DFT results

Calculations on NiCu8Ga6 (space group R-3) with hybrid DFT (HSE06) (remark: doubtful: it includes the strain energy of another functional's geometry) yield a formation energy of -0.1 eV/atom.